Calculated properties

With HSE06@PBE, we obtain for SnO₂ (#87) (under +3.38% shear between [100] and [001]) a computed energy band gap of 3.59 eV. When SnO2 (P42/mnm) is measured, the band gap is 3.5 eV (n-type electrode).
Calculations on CrRbS₂ (#15) with PET-OMat-S (machine-learned potential) (remark: doubtful: it relaxed to a cell whose proportions differ from the given one's by over 8%) yield a Debye temperature derived from elastic moduli of 187.4 K.
With LDA, we obtain for ordered Sn₀.₅Si₄.₅C (#156) a density of states N(E) averaged over approximately E_F ± 0.4 eV of 0.150 states/eV per atom.
Calculations on Ta₅Se₄ (#87) with GAM yield a mean atomic volume of 18.4 Å³/atom.